Ba1 F6 Rb1 Zn1 (No. 74); r2SCAN; 4p orbital population per Rb atom (occupied states): 6.0; centre of gravity of the occupied Rb 4p states with respect to the top of the valence band: -7.19 eV; 5p orbital population per Ba atom (occupied states): 5.9; centre of gravity of the occupied Ba 5p states with respect to the top of the valence band: -8.66 eV; 3d orbital population per Zn atom (occupied states): 9.6; centre of gravity of the occupied Zn 3d states with respect to the top of the valence band: -4.87 eV